| crystal | symmetry | system | theory | remark | result |
|---|---|---|---|---|---|
| SrPtO₃ | No. 148 | (11-20) slab, d_slab = 11.1 Å | PBEsol | - | IP 4.59 eV |
| NbPt₃Al₂ | No. 123 | (101) slab, d_slab = 10.9 Å | HSE06 | doubtful: it includes the strain energy of another functional's geometry | surface energy per unit area 2.03 J m⁻² |
| BaInVF₆ | No. 156 | point defect Cuᵢ[0], 27 atoms per supercell | r²SCAN | - | maximum change in position of a host atom 0.849 angstrom |
| Sc3Pd7 | C2/m | - | PBEsol | - | atomic volume 15.7 Å^3/atom |
| Ir₄Cu₃O₁₂ | No. 204 | point defect Rh(Ir), 1-in-8 replacement | r²SCAN | doubtful | lattice volume change on a per-atom basis -0.204 % |
| TiCu₃O₄ | No. 8 | point defect Zn(Cu) (3-fold site), 1-in-9 replacement | HSE06 | doubtful: the average over energy may be far from the value at the Fermi level itself, and can even change the other way | density of electronic states g(E) within roughly 0.4 eV on either side of the Fermi level 0.119 states/eV per atom |
| Ni5Al3 | Cmmm | Au substituting for Ni (next to 6 Al and 6 Ni), 1 in 20 | HSE12 | - | density of electronic states g(E) within roughly 0.4 eV on either side of the Fermi level 0.278 states/eV per atom |
| TaPt₂S₃Se₃ | No. 156 | point defect Vac(Pt)[0] (site 2 of 2), 36 atoms per supercell, pure elements as reference | optB88-vdW | doubtful: it includes the strain energy of another functional's geometry | E_form 3.35 eV |
| CaNi2In2 | C2/m | (010) surface, 9.9 Å film | r²SCAN | - | mean NN distance 2.556 angstrom; slab thickness d between the centres of the outermost atoms 8.194 angstrom; min. internuclear distance 2.320 angstrom |
| LaCu₂SnSb | No. 67 | point defect Pd(Cu) (5-fold site), 1-in-12 replacement | r²SCAN | - | substitution energy -0.99 eV |
| Co₂NiPt₇Pd₂ | No. 107 | - | EAM (force field) | - | elastic Debye temperature θ_D 275.8 K |
| Sc₃NiGa₃Ge₂ | No. 157 | point defect Si(Ge), 1-in-6 replacement | r2SCAN-L | - | density of electronic states g(E) within roughly 0.4 eV on either side of the Fermi level 0.482 states/eV per atom |
| MgZnSn | Cmc21 | - | r²SCAN | doubtful | density of electronic states g(E) within roughly 0.4 eV on either side of the Fermi level 0.211 states/eV per atom |
| GaAlP₂ | No. 166 | (11-20) slab, d_slab = 3.8 Å | PET-OMAD-S (machine-learned potential) | - | surface energy per unit area 0.86 J m⁻² |
| TaWMo₁₄ | No. 123 | point defect Hf(Mo) (site 3 of 5), 1-in-28 replacement | r²SCAN | - | cell length a 6.338 angstrom; length of lattice vector c 6.334 angstrom; doped-site bond distance d_avg, averaged over the 8 nearest neighbours 2.789 angstrom; lattice volume change on a per-atom basis 0.776 % |
| Mo₂RuTe₄ | No. 2 | - | LAK | doubtful: it includes the strain energy of another functional's geometry | heat of formation -0.33 eV/atom |
| AgCuNiSn | R-3m | (10-10) surface, 6.3 Å film | PET-OMat-S (machine-learned potential) | - | surface energy per unit area 1.03 J m⁻² |
| V₂S₃ | No. 167 | (10-11) slab, d_slab = 7.0 Å | PBEsol+DMFT | - | max. long-lived d moment (PM state) 1.484 Bohr magnetons; maximum short-time (τ = 0) d-shell moment 2.219 Bohr magnetons |
| rutile MoO₂ | - | (110) slab, d_slab = 13.1 Å | r²SCAN | - | surface energy per unit area 1.22 J m⁻² |
| Zn₆S₅Se | No. 157 | - | r²SCAN | - | cell length a 6.647 angstrom; length of lattice vector c 6.298 angstrom |
| Ag₄Cu₃ | No. 12 | - | r²SCAN | - | cell length a 9.528 angstrom; lattice constant b 2.871 angstrom; length of lattice vector c 7.592 angstrom; calculated density 9.952 g/cm^3; mean NN distance 2.594 angstrom; interaxial angle β in the conventional cell 91.01 ° |
| AlGa₃P₂As₂ | No. 2 | - | HSE06 | - | mean Al–neighbor distance (4 nearest neighbors) 2.444 angstrom |
| stannite-type Cu₂HgSiTe₄ | - | point defect Pt(Si), 1-in-5 replacement | HSE06 | - | substitution energy 0.77 eV |
| NbMo₅Pt₂ | No. 115 | point defect Vac(Mo)[0] (site 1 of 2), 32 atoms per supercell, pure elements as reference | PBEsol | - | E_form 1.93 eV |